| Formula | Space group | Case | Theory | Remark | Result |
|---|---|---|---|---|---|
| zinc selenide (ZnSe) | - | point defect Co$_{Zn}$, in the growth limit that most favours this defect | r2SCAN with HSE06 band edges | further charges may be stable | formation energy with Fermi level at valence band top (charge 0) 0.01 eV; formation energy with Fermi level at valence band top (charge -1) 2.23 eV |
| Ca3Al2As4 | C2/c | Al vacancy | r2SCAN with HSE06 band edges | further charges may be stable | transition level above valence band (+1/-1) 0.13 eV; transition level below conduction band (+1/-1) 1.60 eV; transition level above valence band (-1/-2) 0.59 eV; transition level below conduction band (-1/-2) 1.14 eV; transition level above valence band (-2/-3) 0.77 eV; transition level below conduction band (-2/-3) 0.96 eV |